First-principles data

HfZrO4 (space group P21), K on Zr's site, an ordered alloy, in the growth that favours it most, with chemical potentials relative to the elements of -2.19 eV for K and -9.04 eV for Zr
functional: r2SCAN with HSE06 band edges
remark: not checked against measurements
formation energy (charge +1, Fermi level at VBM): 5.05 eV
formation energy (charge 0, Fermi level at VBM): 6.96 eV
formation energy (charge -1, Fermi level at VBM): 7.20 eV
formation energy (charge -3, Fermi level at VBM): 9.90 eV
E$_{form}$ (E$_F$ at midgap): 1.34 eV

ordered Mg$_{0.125}$Zn$_{0.875}$Se (space group F$\bar{4}$3m), substitutional B on the Zn site, ordered alloy, 24g site, 4 Se nearest neighbours at a mean 2.46 Å, under the growth conditions most favourable to the defect, Δμ_B = -0.37 eV, Δμ_Zn = -1.6 eV
functional: r2SCAN with HSE06 band edges + a hydrogenic model with r2SCAN's band mass
remark: not checked against measurements
formation energy (charge 0, Fermi level at VBM): 2.62 eV

ordered ZnSe$_{0.25}$S$_{0.75}$ (space group P$\bar{4}$3m), substitutional B on the Se site, ordered alloy, elemental reference states for all atomic chemical potentials
functional: HSE
remark: an unsure finite-size correction; not checked against measurements
formation energy (charge +5, Fermi level at VBM): 2.60 eV

B-Nb2O5 (space group C2/c), Re on Nb's site, in the growth that favours it most, with chemical potentials relative to the elements of -0.71 eV for Re and -4.83 eV for Nb
functional: r2SCAN with HSE06 band edges
remark: not checked against measurements
formation energy (charge +2, Fermi level at VBM): -4.91 eV
formation energy (charge +1, Fermi level at VBM): -2.25 eV
formation energy (charge 0, Fermi level at VBM): 0.69 eV
formation energy (charge -1, Fermi level at VBM): 3.73 eV
E$_{form}$ (E$_F$ at midgap): -0.85 eV

galena (lead(II) sulfide) (space group Fm$\bar{3}$m), substitutional Sb on the Pb site, dopant-favourable growth limit, (Δμ_Sb, Δμ_Pb) = (0, -0.76) eV with respect to the elements
functional: r2SCAN+rVV10 with HSE06 band edges
remark: not checked against measurements
formation energy (charge +1, Fermi level at VBM): -0.06 eV
E$_{form}$ (E$_F$ at midgap): 0.35 eV

wurtzite beryllia (space group P6$_3$mc), substitutional Se on the O site, dopant-favourable growth limit, (Δμ_Se, Δμ_O) = (0, -4.08) eV with respect to the elements
functional: r2SCAN with HSE06 band edges
remark: not converged with the cell's size; an unsure finite-size correction; not checked against measurements
formation energy (charge +5, Fermi level at VBM): -1.05 eV
formation energy (charge +4, Fermi level at VBM): -1.10 eV
formation energy (charge +3, Fermi level at VBM): -0.29 eV

rock-salt PbSe (space group Fm-3m), Ru on Pb's site, in the growth that favours it most, with chemical potentials relative to the elements of 0 eV for Ru and -0.51 eV for Pb
functional: r2SCAN+rVV10 with HSE06 band edges
remark: not checked against measurements
formation energy (charge -3, Fermi level at VBM): 5.14 eV
formation energy (charge -4, Fermi level at VBM): 6.25 eV
E$_{form}$ (E$_F$ at midgap): 2.26 eV

ferroelectric LiTaO3 (space group R3c), Ca on Ta's site, in the growth that favours it most, with chemical potentials relative to the elements of -5.98 eV for Ca and -8.51 eV for Ta
functional: r2SCAN with HSE06 band edges
remark: not checked against measurements
formation energy (charge +1, Fermi level at VBM): 4.50 eV
formation energy (charge 0, Fermi level at VBM): 6.22 eV
formation energy (charge -1, Fermi level at VBM): 8.09 eV
formation energy (charge -3, Fermi level at VBM): 10.38 eV
E$_{form}$ (E$_F$ at midgap): 2.22 eV

B4C (space group Cm), Cl on C's site, on the 2a site with 4 B neighbours at a mean 1.56 Å, in the growth that favours it most, with chemical potentials relative to the elements of -1.49 eV for Cl and -0.55 eV for C
functional: r2SCAN with HSE06 band edges
remark: not converged with the cell's size; an unsure finite-size correction; not checked against measurements
formation energy (charge +3, Fermi level at VBM): 1.52 eV

Al$_7$BN$_8$ (space group Cm), substitutional Ir on the B site, ordered alloy, elemental reference states for all atomic chemical potentials
functional: HSE
remark: a hybrid suits this metal reservoir poorly; not checked against measurements
formation energy (charge -2, Fermi level at VBM): 10.91 eV
formation energy (charge -3, Fermi level at VBM): 15.34 eV
formation energy (charge -4, Fermi level at VBM): 20.28 eV

2H-molybdenum ditelluride, Ta interstitial, at the chemical-potential limit giving the lowest formation energy, Δμ(Ta) = -0.56 eV (elemental reference)
functional: r2SCAN+rVV10 with HSE06 band edges
remark: a lower state may be missing; not checked against measurements
formation energy (charge +2, Fermi level at VBM): 2.02 eV
formation energy (charge -1, Fermi level at VBM): 3.25 eV

cubic Y2O3 (space group Ia-3), interstitial Ni, with the pure elements as reservoirs
functional: HSE
remark: a lower state may be missing; a hybrid suits this metal reservoir poorly; not checked against measurements
formation energy (charge -1, Fermi level at VBM): 8.10 eV
formation energy (charge -2, Fermi level at VBM): 13.67 eV

1T-HfS2 (space group P-3m1), Pb on Hf's site, in the growth that favours it most, with chemical potentials relative to the elements of -1.27 eV for Pb and -5.1 eV for Hf
functional: r2SCAN+rVV10 with HSE06 band edges
remark: a lower state may be missing; not checked against measurements
formation energy (charge +1, Fermi level at VBM): 2.65 eV
formation energy (charge 0, Fermi level at VBM): 1.93 eV

Al8SbAs7 (space group F-43m), B on As's site, an ordered alloy, on the 4b site with 4 Al neighbours at a mean 2.48 Å, in the growth that favours it most, with chemical potentials relative to the elements of -0.09 eV for B and -1.25 eV for As
functional: r2SCAN with HSE06 band edges
remark: not checked against measurements
formation energy (charge -2, Fermi level at VBM): 3.88 eV
E$_{form}$ (E$_F$ at midgap): 2.22 eV

InAl3P4 (space group P-43m), Sb on Al's site, an ordered alloy, in the growth that favours it most, with chemical potentials relative to the elements of 0 eV for Sb and -1.49 eV for Al
functional: r2SCAN with HSE06 band edges
remark: the defect may not keep this charge in a larger cell; not checked against measurements
formation energy (charge -2, Fermi level at VBM): 7.08 eV

orthorhombic antimony sulfide, substitutional Pb on the Sb site, Wyckoff position 4c, coordinated by 6 S at an average distance of 2.84 Å, most favourable growth conditions, Δμ_Pb = -1.42 eV and Δμ_Sb = -0.8 eV relative to the elemental phases
functional: r2SCAN+rVV10 with HSE06 band edges
remark: not checked against measurements
formation energy (charge +1, Fermi level at VBM): 0.12 eV
formation energy (charge -1, Fermi level at VBM): 0.92 eV
E$_{form}$ (E$_F$ at midgap): 0.00 eV

rutile magnesium fluoride, Pt interstitial, at the chemical-potential limit giving the lowest formation energy, Δμ(Pt) = 0 eV (elemental reference)
functional: r2SCAN with HSE06 band edges
remark: a lower state may be missing; not checked against measurements
formation energy (charge +1, Fermi level at VBM): 2.12 eV
formation energy (charge 0, Fermi level at VBM): 7.22 eV
formation energy (charge -1, Fermi level at VBM): 14.85 eV
formation energy (charge -2, Fermi level at VBM): 22.01 eV
E$_{form}$ (E$_F$ at midgap): 6.86 eV

diamond cubic Si (space group Fd-3m), Ni on Si's site, in the growth that favours it most, with chemical potentials relative to the elements of -1.05 eV for Ni and 0 eV for Si
functional: r2SCAN with HSE06 band edges
remark: not checked against measurements
formation energy (charge +2, Fermi level at VBM): 2.89 eV
formation energy (charge +1, Fermi level at VBM): 2.52 eV

rhombohedral bismuth(III) telluride (space group R$\bar{3}$m), substitutional P on the Te site, 6c site with 3 Bi and 2 Te contacts averaging 3.36 Å, at the point in the growth window where the defect forms most readily, element-referenced μ(P) = 0 eV and μ(Te) = -0.45 eV
functional: r2SCAN+rVV10 with HSE06 band edges + a hydrogenic model with r2SCAN's band mass
remark: not converged with the cell's size; not checked against measurements
formation energy (charge 0, Fermi level at VBM): 1.10 eV